Simulation summary

monoclinic aluminium monotelluride (C2/m) was studied in r2SCAN+D3(BJ), where its ⟨d⟩ from the Al site to its 4 NNs equals 2.641 Å. Within HSE06, In2AlP2As (Cm) is found to have a ⟨d⟩ from the Al site to its 4 NNs of 2.410 Å.